{"compound": "(0 0 1)-oriented CoIrCl₆ surface", "space_group": "F222", "system": "another cut, no spin", "method": "r²SCAN+rVV10", "remark": "may be polar", "surface energy [J/m2]": 0.49}